First-principles data

## Cs2PdH3Cl [Amm2]
AM05 results
volume: 25.6 Å³/atom

## PtCoCuAl2 [Cm]
hybrid DFT (HSE06) results
calculated band gap: 0.00 eV

## Ag2ZnSiSe2S2 [C2]
hybrid DFT (HSE06) results
formation energy: -0.56 eV/atom

## MoInZn2 [P4/mmm]
DFT-PBEsol results
resistivity times mean free path, ρλ (along c): 11.05 10⁻¹⁶ Ω m²

## CaSF6 [C2]
HISS+SOC results
calculated smallest direct gap: 7.726 eV

## GaAlB3N5 [R3m], pressurized to 5 GPa
BEEF-vdW results
calculated smallest direct gap: 3.403 eV

## ordered CdSe0.5Te0.5 [R3m]
hybrid DFT (HSE06) results
calculated smallest direct gap: 1.037 eV

## ordered MgSe0.25Te0.75 [R3m]
DFT (r2SCAN) results
lowest optical phonon at the zone centre (negative if imaginary): 32.68 cm⁻¹
mean electronic relative permittivity: 4.825
long-wavelength refractive index (mean over directions): 2.197
birefringence (extraordinary less ordinary index): -0.002

## InGa2AlP3Sb [Cm]
GFN1-xTB (tight binding) results
bulk modulus: 67 GPa

## Ga6Se5S [P3m1], +1.6% uniaxial strain along [1-100]
r2SCAN+D3(BJ) results
energy relative to the unstrained cell: 1.827 meV/atom
uniaxial stress, positive in tension: 1.517 GPa

## In2BiAs [I-42d]
DFT-PBEsol results
remark: without LO-TO splitting
highest zone-center phonon frequency: 206 cm-1

## Ca2MnN2 [C2/m]
r2SCAN+rVV10 results
volume: 15.4 Å³/atom

## Al2GaSbAs2 [P1]
DFT-PBEsol results
formation energy: -0.28 eV/atom

## η-manganese(II) nitride
DFT (r2SCAN) results
volume: 10.6 Å³/atom

## inverse spinel magnesium orthostannate [Imma]
sX-LDA results
remark: doubtful: it includes the strain energy of another functional's geometry
energy relative to the Fd-3m structure: -23.46 meV/atom

## Ga4Al2P5Sb [P3m1]
hybrid DFT (HSE06) results
remark: without LO-TO splitting
highest zone-center phonon frequency: 460 cm-1

## KTlGeCl5Br [Imm2]
rev-vdW-DF2 results
bulk modulus: 19 GPa

## PtB (platinum monoboride) [I41/amd], using the NiB cell parameters
DFT (r2SCAN) results
phonon-limited resistivity at 300 K: 15.0 μΩ cm

## Pb3GeSSe3 [Cm]
DFT-PBEsol results
lowest optical phonon at the zone centre (negative if imaginary): 29.55 cm⁻¹

## Li2TeIBr5 [Cm]
HSE06+D3 results
highest zone-centre vibration of the computed cell: 263.7 cm⁻¹
energy of mixing from Li2TeI6 and Li2TeBr6 in the P-31m structure: 1.936 meV/atom

## SrMg2As2 [P-3m1], +4.5% uniaxial strain along [0001], other dimensions held
DFT-PBEsol results
mean distance to the nearest neighbour: 2.790 Å
shortest distance from As to its first shell of neighbours: 2.676 Å
longest distance from As to its first shell of neighbours: 2.794 Å

## BaAl2AgGe [I4mm]
MS2 results
remark: doubtful: it includes the strain energy of another functional's geometry
formation energy: -0.38 eV/atom

## AuAsTe4 [C2/m]
hybrid DFT (HSE06) results
lowest optical phonon at the zone centre (negative if imaginary): -32.87 cm⁻¹

## 1T-hafnium diselenide [P-3m1]
r2SCAN+D3(BJ) results
highest zone-centre vibration of the computed cell: 221.8 cm⁻¹